Simulation summary

Compound & Symmetry & System & Functional & Remark & Result \\
\hline
amorphous SiO2 with a surface Si-CH3 density of 4.1 nm⁻² & - & O atom (in O2; bonded to O, and to Si of the surface) of reacted O3 (split into CH3O (with CH3 from the slab, with no bond to the surface) and O2 (on C and Si)), 0.69 nm⁻² coverage & r2SCAN+rVV10 & one small patch, and a learned potential made the glass; other products may be lower & bond length O-O 1.48 Å; bond length O-Si (to the surface) 1.66 Å; height above the adsorbate-free surface's top heavy atom -0.4 Å \\
HZO & Pc & Si–O defect pair (Si_Hf–O_i), orthorhombic (polar), alternately stacked (001) planes of Hf and Zr, defect charge 0, C1 point symmetry & HSE06 at r2SCAN's lattice & the structure may be metastable in r2SCAN & bond length O-O (at the defect) 1.405 Å; mean distance from Si to 3 O neighbours (for the defect's Si) 1.771 Å \\
monoclinic zirconia & P2_1/c & Ti–O defect pair (Ti_Zr–O_i), charge state 0, C1 symmetry & r2SCAN meta-GGA & the structure may be metastable in r2SCAN & bond length O-O (at the defect) 1.470 Å; net spin moment 0 μB \\
bixbyite In2O3 & Ia-3 & Ga on In's site next to interstitial O, charge 0, C1 symmetry & RPBE at r2SCAN's lattice & - & bond length O-O (at the defect) 1.498 Å \\
baddeleyite-type hafnium oxide & - & Sn–O defect pair (Sn_Hf–O_i), charge state +2, C1 symmetry & HSE06 at r2SCAN's lattice & - & bond length O-O (the shortest at the defect) 1.418 Å \\
(2×2) phase of fcc-site O on Ir(111) at 1/4 ML coverage & - & O atom (in O2; bonded to O, and to 2 Ir of the surface) of reacted O3 (split into O2 (on Ir) and O (on Ir)), 0.98 nm⁻² coverage & r2SCAN+rVV10 & other products may be lower & bond length O-O 1.42 Å; bond length O-Ir (to the surface) 2.14 Å; height above the adsorbate-free surface's top heavy atom 0.5 Å \\
pristine (001) facet of C54-type TiSi2 & - & O atom (bonded to O, and to Si of the surface) of intact adsorbed O2, 0.64 nm⁻² coverage & r2SCAN+rVV10 & the thin slab distorts; the surface is metastable, as it has a lower form; at best metastable, as a reacted form is lower & bond length O-O 1.45 Å; bond length O-Si (to the surface) 1.73 Å; height above the adsorbate-free surface's top heavy atom 1.7 Å \\
IGZO & P2/m & Al–O defect pair (Al_Ga–O_i), row-ordered Ga/Zn, charge state +1, C1 symmetry (close to Cs) & r2SCAN meta-GGA & - & bond length O-O (at the defect) 1.341 Å; mean distance from Al to 4 O neighbours (for the defect's Al) 1.820 Å; net spin moment 1 μB \\